We ran r2SCAN on La2RuIr3 (P63/mmc) and found that its reflectivity for light of wavelength 450 nm is 58 %, its reflectivity for light of wavelength 550 nm is 60 %, its reflectivity for light of wavelength 633 nm is 63 % and its reflectivity for light of wavelength 650 nm is 63 %. When ZrMnNi6 (#123) is calculated with r2SCAN, the reflectivity for light of wavelength 450 nm is 59 %, the reflectivity for light of wavelength 550 nm is 62 %, the reflectivity for light of wavelength 633 nm is 61 % and the reflectivity for light of wavelength 650 nm is 60 %. We ran r2SCAN on Rh5IrZn4 (#123) and found that its reflectivity for light of wavelength 450 nm is 59 %, its reflectivity for light of wavelength 550 nm is 61 %, its reflectivity for light of wavelength 633 nm is 65 % and its reflectivity for light of wavelength 650 nm is 66 %. We ran r2SCAN on LaCrGe3 (P63/mmc) and found that its reflectivity for light of wavelength 450 nm is 53 %, its reflectivity for light of wavelength 550 nm is 56 %, its reflectivity for light of wavelength 633 nm is 54 % and its reflectivity for light of wavelength 650 nm is 54 %. When CoRh3 (Pm-3m) is calculated with r2SCAN, the reflectivity for light of wavelength 450 nm is 74 %, the reflectivity for light of wavelength 550 nm is 74 %, the reflectivity for light of wavelength 633 nm is 76 % and the reflectivity for light of wavelength 650 nm is 77 %. We ran r2SCAN on Mg4RuIrGe2 (#187) and found that its reflectivity for light of wavelength 450 nm is 48 %, its reflectivity for light of wavelength 550 nm is 51 %, its reflectivity for light of wavelength 633 nm is 49 % and its reflectivity for light of wavelength 650 nm is 48 %. We ran r²SCAN+rVV10 on La2RhSe (Cmcm) and found that its reflectivity for light of wavelength 450 nm is 38 %, its reflectivity for light of wavelength 550 nm is 42 %, its reflectivity for light of wavelength 633 nm is 43 % and its reflectivity for light of wavelength 650 nm is 42 %. When Ca3Ni2In5 (P4/mbm) is calculated with r2SCAN, the reflectivity for light of wavelength 450 nm is 58 %, the reflectivity for light of wavelength 550 nm is 60 %, the reflectivity for light of wavelength 633 nm is 60 % and the reflectivity for light of wavelength 650 nm is 61 %. When Sr2RhGa6 (#164) is calculated with r2SCAN, the reflectivity for light of wavelength 450 nm is 54 %, the reflectivity for light of wavelength 550 nm is 63 %, the reflectivity for light of wavelength 633 nm is 68 % and the reflectivity for light of wavelength 650 nm is 68 %. When Fe6RhPt (P4/mmm) is calculated with r2SCAN, the reflectivity for light of wavelength 450 nm is 52 %, the reflectivity for light of wavelength 550 nm is 57 %, the reflectivity for light of wavelength 633 nm is 60 % and the reflectivity for light of wavelength 650 nm is 60 %. When Au6ZnBi (#123) is calculated with r2SCAN, the reflectivity for light of wavelength 450 nm is 64 %, the reflectivity for light of wavelength 550 nm is 68 %, the reflectivity for light of wavelength 633 nm is 74 % and the reflectivity for light of wavelength 650 nm is 74 %. We ran r2SCAN on Zr2CuB2 (#65) and found that its reflectivity for light of wavelength 450 nm is 41 %, its reflectivity for light of wavelength 550 nm is 39 %, its reflectivity for light of wavelength 633 nm is 43 % and its reflectivity for light of wavelength 650 nm is 43 %.